Calculated properties

Within SG4, Hf3NbAl8 [R3m] is found to have a density of electronic states g(E) within roughly 0.4 eV on either side of the Fermi level of 0.433 states/eV per atom.